At the r²SCAN level, a neutral Cu-site vacancy in TiCuSb (space group I4/mmm, tetragonal) (30-atom cell, from the pure elements) shows a defect formation energy of 0.23 eV.

According to HSE, a neutral F interstitial in CsZnInCl6 (space group P312) (27-atom cell, from the pure elements) (remark: doubtful: it includes the strain energy of another functional's geometry) has a defect formation energy of -0.91 eV.

At the GGA-PBEsol level, a neutral In-on-Pd antisite in Sc4Pd2CuIn (space group R-3m) (32-atom cell, from the pure elements) shows a defect formation energy of 0.90 eV.

According to r²SCAN, neutral H at an interstitial site in KMnSbCl6 (space group P312, trigonal) (27-atom cell, from the pure elements) has a defect formation energy of 1.57 eV.

According to HSE, a neutral P-on-Sb antisite in GaAlPSb (space group P2/m, monoclinic) (32-atom cell, from the pure elements) (remark: doubtful: it includes the strain energy of another functional's geometry) has a defect formation energy of -0.93 eV.

At the r²SCAN level, a neutral S-site vacancy (site 6 of 9) in a sheet of W2Mo3S9Se (30-atom cell, from the pure elements) shows a defect formation energy of 3.14 eV.

According to HSE06+D3(BJ), a neutral Bi-site vacancy (next to 1 Se and 5 Te) in Bi3Sb3Se2Te7 (space group P1, triclinic) (30-atom cell, from the pure elements) (remark: doubtful: it includes the strain energy of another functional's geometry) has a defect formation energy of 2.54 eV.

According to HSE, a neutral Al-on-Mg antisite in MgZr2Al (space group P4/mmm, tetragonal) (36-atom cell, from the pure elements) (remark: doubtful: it includes the strain energy of another functional's geometry) has a defect formation energy of -0.76 eV.